compound & theory & result \\
\hline
pseudomorphic Hf on W(100) & r²SCAN+rVV10 & biaxial misfit strain (positive if stretched) (against fcc (100) at the same volume per atom) 0.4 % \\
pseudomorphic W on V(110) & r²SCAN+rVV10 & biaxial misfit strain (positive if stretched) (against its own bcc (110)) -5.9 % \\
Cu grown pseudomorphically on Os(0001) & r²SCAN+rVV10 & biaxial misfit strain (positive if stretched) (against its own fcc (111)) 8.5 % \\
Cu grown pseudomorphically on Al(100) & r²SCAN+rVV10 & biaxial misfit strain (positive if stretched) (against its own fcc (100)) 12.0 %; biaxial misfit strain (positive if stretched) (against bcc (100) at the same volume per atom) -0.2 % \\
pseudomorphic Co on Ir(100) & r²SCAN+rVV10 & biaxial misfit strain (positive if stretched) (against bcc (100) at the same volume per atom) -1.8 % \\
pseudomorphic Pb overlayer on single-layer MoS$_2$ & r²SCAN+rVV10 & biaxial misfit strain (positive if stretched) (against its own fcc (111)) -9.4 % \\
pseudomorphic Rh on Pt(100) & r²SCAN+rVV10 & biaxial misfit strain (positive if stretched) (against its own fcc (100)) 3.6 % \\
Zn grown pseudomorphically on Rh(100) & r²SCAN+rVV10 & biaxial misfit strain (positive if stretched) (against fcc (100) at the same volume per atom) -1.5 % \\
Mo grown pseudomorphically on Rh(100) & r²SCAN+rVV10 & biaxial misfit strain (positive if stretched) (against its own bcc (100)) -14.8 %; biaxial misfit strain (positive if stretched) (against fcc (100) at the same volume per atom) -4.3 % \\
Os grown pseudomorphically on Mo(100) & r²SCAN+rVV10 & biaxial misfit strain (positive if stretched) (against bcc (100) at the same volume per atom) 3.7 % \\
W grown pseudomorphically on Nb(110) & r²SCAN+rVV10 & biaxial misfit strain (positive if stretched) (against its own bcc (110)) 4.2 % \\
Ni grown pseudomorphically on Rh(111) & r²SCAN+rVV10 & biaxial misfit strain (positive if stretched) (against its own fcc (111)) 9.3 % \\
Ag grown pseudomorphically on Ti(0001) & r²SCAN+rVV10 & biaxial misfit strain (positive if stretched) (against its own fcc (111)) 1.6 % \\
coherently strained Mg film on bare cubic TaN(100) & r²SCAN+rVV10 & biaxial misfit strain (positive if stretched) (against fcc (100) at the same volume per atom) -2.1 % \\
Fe grown pseudomorphically on Nb(110) & r²SCAN+rVV10 & biaxial misfit strain (positive if stretched) (against its own bcc (110)) 15.4 % \\
Ni grown pseudomorphically on Ti(0001) & r²SCAN+rVV10 & biaxial misfit strain (positive if stretched) (against its own fcc (111)) 19.5 % \\
Au grown pseudomorphically on Hf(0001) & r²SCAN+rVV10 & biaxial misfit strain (positive if stretched) (against its own fcc (111)) 9.9 % \\
molybdenum film strained to the in-plane lattice constant of bare MgO(100) & r²SCAN+rVV10 & biaxial misfit strain (positive if stretched) (against its own bcc (100)) -5.6 % \\
Ta grown pseudomorphically on Fe(100) & r²SCAN+rVV10 & biaxial misfit strain (positive if stretched) (against its own bcc (100)) -13.3 %; biaxial misfit strain (positive if stretched) (against fcc (100) at the same volume per atom) -2.7 % \\
V grown pseudomorphically on Au(110) & r²SCAN+rVV10 & biaxial misfit strain (positive if stretched) (against fcc (110) at the same volume per atom) 9.4 % \\
pseudomorphic Au on W(100) & r²SCAN+rVV10 & biaxial misfit strain (positive if stretched) (against its own fcc (100)) 9.0 %; biaxial misfit strain (positive if stretched) (against bcc (100) at the same volume per atom) -2.9 % \\
pseudomorphic Rh/WC(0001) with a clean, W-terminated substrate & r²SCAN+rVV10 & biaxial misfit strain (positive if stretched) (against its own fcc (111)) 8.5 % \\
Mo grown pseudomorphically on V(110) & r²SCAN+rVV10 & biaxial misfit strain (positive if stretched) (against its own bcc (110)) -5.3 % \\
Zn grown pseudomorphically on Ir(100) & r²SCAN+rVV10 & biaxial misfit strain (positive if stretched) (against fcc (100) at the same volume per atom) -0.3 % \\